DFT results

HSE06 on r²SCAN geometries gives a Zn atom (bonded to 4 O; 2.97 Å from the defect) at an O vacancy holding one H (charge -1; as H on metal; the missing O was bonded to 1 In and 2 Ga; nearest metals Ga at 1.7 Å, Ga at 1.8 Å, In at 2.5 Å, Ga at 3.4 Å and Zn at 3.4 Å) in a-InGaZnO4 cooled at a rate of 270 × 10¹² K/s (remark: such values missed their lab check; a learned potential made the glass; metals trap two of the electrons, and in HSE06 such forms are almost never as stable as charge +1; includes a lasting rearrangement of the glass) a C_Q(⁶⁷Zn) of 25.3 MHz.

LAK on r²SCAN geometries predicts that a Zn atom (bonded to 4 O; 2.99 Å from the defect) at interstitial H (charge -1; as a hydroxyl; nearest metals Zn at 2.3 Å, Zn at 2.5 Å, Zn at 2.6 Å, In at 2.7 Å and Zn at 3.0 Å) in amorphous In-Zn mixed oxide with a molar In-to-Zn ratio of 1:3 (remark: such values missed their lab check; a learned potential made the glass; it may ionize in a larger cell; metals trap two of the electrons, and in HSE06 such forms are almost never as stable as charge +1) has a C_Q(⁶⁷Zn) of 11.4 MHz.

LAK on r²SCAN geometries gives a Zn atom (bonded to 4 O; 3.99 Å from the defect) at an O vacancy holding one H (charge -1; as H on metal; the missing O was bonded to 1 In, 2 Ga and 1 Zn; nearest metals Ga at 1.7 Å, Ga at 1.7 Å, Zn at 1.9 Å, In at 2.6 Å and Ga at 3.2 Å) in amorphous multicomponent oxide with In, Ga and Zn cations in a mole ratio of 1:3:6 (remark: such values missed their lab check; a learned potential made the glass; metals trap two of the electrons, and in HSE06 such forms are almost never as stable as charge +1) a C_Q(⁶⁷Zn) of -21.2 MHz.

r2SCAN meta-GGA predicts that a Zn atom (bonded to 4 O; 3.44 Å from the defect) at an O vacancy holding one H (charge -1; as H on metal; the missing O was bonded to 2 In and 2 Zn; nearest metals In at 1.6 Å, In at 1.9 Å, In at 2.5 Å, Zn at 2.5 Å and Zn at 2.8 Å) in amorphous multicomponent oxide with In, Ga and Zn cations in a mole ratio of 5:1:6 (remark: such values missed their lab check; a learned potential made the glass; it may ionize in a larger cell; metals trap two of the electrons, and in HSE06 such forms are almost never as stable as charge +1; includes a lasting rearrangement of the glass; the sign means little, as η is near 1) has a C_Q(⁶⁷Zn) of 14.5 MHz and an EFG asymmetry parameter η of 0.95.

LAK on r²SCAN geometries gives a Zn atom (bonded to 4 O; 2.88 Å from the defect) at interstitial H (charge -1; as a hydroxyl; nearest metals Zn at 2.5 Å, In at 2.6 Å, Zn at 2.6 Å, Zn at 2.9 Å and Zn at 3.0 Å) in amorphous In-Ga-Zn oxide (In:Ga:Zn = 1:1:2) (remark: such values missed their lab check; a learned potential made the glass; it may ionize in a larger cell; metals trap two of the electrons, and in HSE06 such forms are almost never as stable as charge +1; includes a lasting rearrangement of the glass) a C_Q(⁶⁷Zn) of -16.0 MHz.

HSE06 on r²SCAN geometries predicts that a Zn atom (bonded to 4 O; 3.75 Å from the defect) at an O vacancy (charge +2; the missing O was bonded to 3 Ga; nearest metals Ga at 2.3 Å, Ga at 2.6 Å, Ga at 2.8 Å, Ga at 2.8 Å and Zn at 2.9 Å) in amorphous multicomponent oxide with In, Ga and Zn cations in a mole ratio of 1:3:2 (remark: such values missed their lab check; a learned potential made the glass) has a C_Q(⁶⁷Zn) of 17.1 MHz.